DFT results

PBEsol run on Sc4SnAsTe2 (P2/m) finished: lowest zone-centre optic mode frequency (negative when imaginary) = 70.16 cm^-1
PET-OMat-S (machine-learned potential) run on Sc2InGaN4 (#44) finished: atomic volume = 14.3 Å³/atom
HSE06 run on Au4CuBi4 (I-42m), at 6 GPa finished: average DOS within approximately ±0.2 eV of the Fermi level = 0.372 states/eV per atom
rVV10 run on C18H12P4 (#2), under 1 GPa finished: effective mass of electrons = 0.69 m0
rVV10 run on C6H6N2O2Te (P-1) finished: effective mass of electrons = 2.14 m0
LDA run on HfFe4Zr (#216), uniaxial [001] strain of +1% (remark: doubtful) finished: atomic volume = 13.0 Å³/atom
r2SCAN+D3(BJ) run on C22H14N2O2S (#15), (100) biaxial strain, ε = -0.8% finished: calculated lowest direct bandgap = 1.856 eV
SevenNet-0 (machine-learned potential) run on Cs2NaNbOF5 (#107), uniaxial [110] strain of -1% finished: ΔE vs. the undeformed cell = 0.202 meV/atom, uniaxial normal stress (compression negative) = -0.349 GPa
MACE-MPA-0 (machine-learned potential) run on Ru3RhPt2 (#156) finished: c44 = 13.38 GPa, Poisson's ratio from the Hill-averaged bulk and shear moduli = 0.390
HSE06 run on Nb3Al (P4/mmm) finished: average DOS within approximately ±0.2 eV of the Fermi level = 0.463 states/eV per atom
r2SCAN run on LiAlSe2 (#122), uniaxial [100] strain of -0.8% finished: mh* (harmonic average over directions) = 0.606 m0, ΔE vs. the undeformed cell = 0.083 meV/atom, uniaxial normal stress (compression negative) = -0.203 GPa
WC run on NiCu (#156), under 2 GPa finished: average DOS within approximately ±0.2 eV of the Fermi level = 1.133 states/eV per atom, average Fermi velocity = 2.526 10⁵ m/s, spin polarisation near the Fermi level = -59.24 %, maximum spin magnetic moment on a single atom = 0.428 μ_B